First-principles data

KBiS2 (space group R-3m), (11-20) surface, 12.3 Å film
functional: PBE0@PBE
E_vac − E_CBM: 2.03 eV

ZnBi2Te4 (space group R-3m, No. 166), 2D form, 2 ML
functional: HSE06 hybrid DFT
E_vac − E_CBM: 4.31 eV

BiSbSeTe2 (space group C2/m, No. 12), 2D form, 1-layer
functional: BLYP+D3(BJ)
E_vac − E_CBM: 4.05 eV

ordered Sn0.5Ge0.5SSe (space group Pm, No. 6), 2D form, 2 ML
functional: HSE06@PBE
remark: doubtful
E_vac − E_CBM: 5.80 eV

SbAsO4, F replacing O (FO) (site 3 of 3) in a sheet, 1/16 substitution
functional: HSE06@PBE
remark: doubtful
E_vac − E_CBM: 4.73 eV

OsSe2, (001) slab, thickness of about 9 Å, with substitution of the outermost Se by Te
functional: r2SCAN meta-GGA
E_vac − E_CBM: 4.36 eV

Pb6SSe2Te3 (space group C2/m, No. 12), (010)-oriented surface, film 19.9 angstroms in thickness
functional: DFT (PBEsol)
E_vac − E_CBM: 4.28 eV

ordered Ga0.2Al0.8As (space group Cm, No. 8), (010)-oriented surface, film 8.0 angstroms in thickness
functional: DFT (PBEsol)
E_vac − E_CBM: 4.29 eV

ordered In0.5Ga0.25Al0.25Sb (space group Cm, No. 8), (010)-oriented surface, film 6.8 angstroms in thickness
functional: PW91
E_vac − E_CBM: 4.37 eV

GaSe (space group P-6m2), sheet, 2 layers
functional: PBE+D3(BJ)
E_vac − E_CBM: 3.96 eV
expt.: GaSe (phase not stated): electron affinity 3.35 eV

ordered In0.4Ga0.6P (space group Imm2, No. 44), (100)-oriented surface, film 4.0 angstroms in thickness
functional: PBE+D3(BJ)
E_vac − E_CBM: 3.71 eV

ordered SnS0.5Se1.5 (space group P21/m, No. 11), 2D form, 2 ML
functional: RPBE+D3
E_vac − E_CBM: 4.89 eV

B1 PbS, (001)-oriented surface, film 15.1 angstroms in thickness
functional: HSE06@PBE
E_vac − E_CBM: 3.46 eV
expt.: PbS (Fm-3m): electron affinity 4.6 eV (300 K)

InGaAlAs3 (space group P3m1, No. 156), (11-20)-oriented surface, film 4.1 angstroms in thickness
functional: DFT (PBEsol)
E_vac − E_CBM: 3.71 eV

HfSn3S8 (space group P-3m1, No. 164), 2D form, 2 ML
functional: rVV10
E_vac − E_CBM: 6.06 eV

CdI2-type MgI2, 2D form, 1-layer
functional: PBE+D3(BJ)
E_vac − E_CBM: 2.70 eV